Calculated properties

ordered WS₁.₅Se₀.₅ (space group Imm2, no. 44)
functional: DFT-PBEsol
formation energy per atom: -0.62 eV/atom

Li3 Nb1 S4 (space group P-43m, no. 215)
functional: vdW-DF
formation energy per atom: -1.44 eV/atom

Ge1 Ir1 Sr2 (space group Amm2, no. 38)
functional: OFR2
remark: doubtful: it includes the strain energy of another functional's geometry
formation energy per atom: -0.50 eV/atom

Al2 Ca3 Se6 (space group R3, no. 146)
functional: DFT (LDA)
formation energy per atom: -1.36 eV/atom

Mo2 Nb1 Ta3 W2 (space group I4mm, no. 107)
functional: DFT-HSE06
formation energy per atom: -0.14 eV/atom

Al4 Ga2 Ge1 La4 Sn1 (space group Imm2, no. 44)
functional: DFT (LDA)
formation energy per atom: -0.67 eV/atom

B1 Cu2 Ga1 Se4 (space group I-4, no. 82)
functional: DFT-HSE06
formation energy per atom: -0.43 eV/atom

Al3 Sn1 Ta4 V4 (space group P2/m, no. 10)
functional: r2SCAN+D3(BJ)
formation energy per atom: -0.18 eV/atom

B2 Ir2 La1 N1 (space group I4/mmm, no. 139)
functional: SevenNet-0 (machine-learned potential)
formation energy per atom: -0.87 eV/atom

Al3 Au1 In2 Sc3 (space group P-62m, no. 189)
functional: DFT-HSE06
remark: doubtful: it includes the strain energy of another functional's geometry
formation energy per atom: -0.57 eV/atom

Ga1 In1 S2 Se1 Te1 Zn1 (space group P1, no. 1)
functional: DFT-r2SCAN
formation energy per atom: -0.73 eV/atom

Al1 Ni1 Ru1 Sc1 (space group F-43m, no. 216)
functional: PET-OMat-S (machine-learned potential)
formation energy per atom: -0.62 eV/atom

LuScN2 (space group P3m1)
functional: PET-OMat-S (machine-learned potential)
formation energy per atom: -1.94 eV/atom

Al1 Au1 Mg2 Te4 (space group I-42m, no. 121)
functional: PET-OMAD-S (machine-learned potential)
formation energy per atom: -0.51 eV/atom

Au1 Cu1 In2 Te4 (space group I-42m, no. 121)
functional: DFT-HSE06
formation energy per atom: -0.38 eV/atom

Ru1 Si1 Y1 (space group P-6m2, no. 187)
functional: DFT-PBEsol
formation energy per atom: -0.64 eV/atom